C15 Co2Ti in Fd-3m, Pb_Co, 1 in 16 | DFT (r2SCAN) (remark: doubtful: the cells may be in different spin or electronic states, so their differences needn't come from the stated change) | average DOS within approximately ±0.4 eV of the Fermi level: 1.072 states/eV per atom
V2NiF12 in P-1, neutral Va_F (site 3 of 6), 45-atom cell, from the pure elements | r2SCAN+rVV10 (remark: doubtful: a label or description may not fit the structure that was computed) | defect formation energy: 3.12 eV
zinc-blende HgSe in F-43m, Na_Hg, 1 in 16 | hybrid DFT (HSE06) | calculated energy separation between the highest filled and lowest empty states: 0.000 eV
Mo2SSeTe2 in Cm | rVV10 | average electron effective mass: 0.65 m0